BaNiZnBr6 [P312, no. 149] by TASK => computed bandgap energy 2.20 eV
Ta2VCo2Ru [C2/m, no. 12] by HSE06 => average volume per atom 13.6 Å^3/atom
Nb8Au [I4/mmm, no. 139] by r2SCAN+SOC => average volume per atom 17.9 Å^3/atom
GaVO4 [Cmcm] by r2SCAN+D3(BJ)-ATM => static dielectric constant 10.3